DFT results

With PBEsol ΔSCF on r2SCAN+rVV10 geometries, we obtain for a surface Ge atom (bonded to 3 Ge, and to Hf of the adsorbate; 0.3 Å below the adsorbate-free surface's top heavy atom) beside intact adsorbed HfCl4 on clean (100) surface of germanium with p(2×2) ordering of buckled dimers (adsorption density 0.78 nm⁻²) (remark: its lab check passed, but had no case like this; a 3p hole stands in for the 3d one) a core-level Ge 3d5/2 binding energy (from the vacuum level of the adsorbate-free surface, calibrated to one measured line) of 33.53 eV and a core-level Ge 3d5/2 binding-energy shift (relative to the substrate's own line) of -0.29 eV.